With RPBE on rescaled r2SCAN geometries, we obtain for F_i in CuAl2 (space group I4/mcm, no. 140) (at 1 bar F2, assuming no compound formation) (remark: not checked against measurements; beyond the dilute limit, so only a formal value) a log10 of the solubility in F atoms per host atom (100 °C) of 31.0, a log10 of the solubility in F atoms per host atom (400 °C) of 15.2 and a log10 of the solubility in F atoms per host atom (800 °C) of 7.9.
With r2SCAN+rVV10//rev-vdW-DF2, we obtain for CH(ads) on Mo(111) (simulation cell of 1.2 nm² in the surface plane) (remark: the surface itself rearranges; at best metastable in rev-vdW-DF2) a mean formation energy per adsorbate (10.0 per nm², against CH4(g) and H2(g)) of 0.90 eV, a mean formation energy per adsorbate (10.8 per nm², against CH4(g) and H2(g)) of 1.01 eV and a mean formation energy per adsorbate (11.6 per nm², against CH4(g) and H2(g)) of 1.09 eV.
Calculations on the gas-phase dissociative ionization e⁻ + GeF3Br → GeF3⁺ + Br + 2 e⁻ with CCSD(T)//ωB97X-D3(BJ) (remark: not checked against measurements) yield a thermochemical threshold energy at 0 K of 13.49 eV.
With LDA, we obtain for a SrTiO3/SrZrO3 superlattice (perovskite structure, (111) orientation) (3/1 cation-layer stacking, stress-free, P-1 symmetry, apc ≤ bpc ≤ cpc) (remark: not checked against measurements) a lattice constant a of 3.888 Å, a lattice constant b of 3.892 Å, a lattice constant c of 3.940 Å, a volume per formula unit of 59.63 Å³, a mean bond angle at the anions that join octahedra of 166.1 degrees and a largest deviation of a cell angle from 90° of 0.3 degrees.
With transition-state theory on r2SCAN+rVV10, we obtain for the reaction Hf(NMe2)4 → C8H23HfN4* + H* (by C-H scission; Hf(NMe2)4 = tetrakis(dimethylamido)hafnium) at a full inhibitor layer of pyridine (bound by pyridine → C5H4N* + ½ H2; 4.7 per nm²) on clean Cu(111) surface (cell footprint 1.48 nm², gas pressure set to 10 Pa) (remark: not checked against measurements; a product has no bond to the surface, and might desorb; assumes that the H is carried off; the inhibitors move aside, over an unknown barrier; with estimated vibrations) a log10 of the net rate per site in s⁻¹, ignoring competing reactions (150 °C) of -29.2, a log10 of the net rate per site in s⁻¹, ignoring competing reactions (250 °C) of -24.6 and a log10 of the net rate per site in s⁻¹, ignoring competing reactions (350 °C) of -21.5.
Calculations on N on O's site in InGaZnO4 (space group P2/m) (with its cations ordered, on the O site with 3 In + 1 Zn neighbours at a mean 2.12 Å, net spin 1 μB at charge +4 and 2 μB at charge +3, in a metastable form at charge +3) with DD-r2SCAN + one-dimensional multiphonon theory with HSE06 coupling (remark: it has rearranged away from the named sites; one charge is never the lowest (negative U); an unsure charge correction; from an extrapolated curve; near or past the s-wave limit, so it only shows fast capture; such values missed their lab check badly, and real capture can be far faster) yield a direct multiphonon capture cross-section at 300 K (electron capture at charge +4) of 2.1e-11 cm².
Calculations on Zn_Ga in zinc-blende GaSb (space group F-43m, no. 216) (charge state -1, free-carrier scattering neglected, defect concentration 1 × 10²⁰ cm⁻³) with r2SCAN + T-matrix and Boltzmann transport (remark: this method missed its lab check on dopants that give free carriers; the defect's scattering is probably a little low) yield a reduction of the lattice thermal conductivity at 300 K of 8.8 % and an added thermal resistivity at 300 K of 2.7 m K/kW.
With optB88-vdW//rev-vdW-DF2, we obtain for the dissociation step cyclo[CH(SiI3)CHCHCHCH]_ads → Cp_ads + SiI3_ads on a tetragonal MoSi2(112) slab terminated by Si (remark: the same calculation in rev-vdW-DF2 missed its lab check) an activation barrier from the adsorbed reactant of 1.16 eV and an energy of the transition state relative to the gas-phase reactant of -1.07 eV.
With r2SCAN ΔSCF on r2SCAN+rVV10 geometries, we obtain for a B atom (in BCl2; bonded to 2 Cl, and to Si of the surface) of the adsorbed product of the step Si-H* + BCl3 → Si-BCl2* + HCl on H-terminated Si(100)-(2×1) (one H per dimer atom) (θ = 0.85 nm⁻²) (remark: not checked against measurements; the product may have lower forms) an initial-state part of the B 1s shift (relative to B bonded to 3 Cl in gaseous BCl3) of -1.37 eV.
With scalar-relativistic r2SCAN, we obtain for a neutral V atom interacting with a neutral Pd atom in vacuum (lowest state found, φ defined by V(r) = (Z_1Z_2e²/4πε_0r)φ(r)) (remark: not checked against measurements) a screening function (0.25 Å apart) of 0.177, a screening function (0.3 Å apart) of 0.139, a screening function (0.35 Å apart) of 0.109, a screening function (0.4 Å apart) of 0.0867, a screening function (0.45 Å apart) of 0.0701 and a screening function (0.5 Å apart) of 0.0574.
Calculations on gaseous HfCl2Br (name: bromodichlorohafnium) with r2SCAN-D4//ωB97X-D3(BJ) (remark: not checked against measurements) yield a vertical ionization energy of 8.01 eV, an adiabatic ionization energy of 7.71 eV, a vertical electron affinity of 1.11 eV, an adiabatic electron affinity of 1.12 eV and an anion vertical detachment energy of 1.24 eV.
With rev-vdW-DF2 with HSE06 band edges, we obtain for interstitial F in zinc-blende AlAs (space group F-43m) (with the pure elements as reservoirs) (remark: a lower state may be missing; not checked against measurements) a formation energy with Fermi level in mid gap of -2.92 eV and a most stable charge with Fermi level in mid gap of -1 e.